Simulation summary

## CsHO (space group Pnma), (010) surface, 8.6 Å film
r2SCAN results
ionization potential (IP): 3.38 eV

## Si<sub>3</sub>Ge<sub>2</sub>Sn (010) surface (space group Cm, no. 8), H-passivated thin film, t = 4.0 Å
HSE06 results
ionization potential (IP): 5.34 eV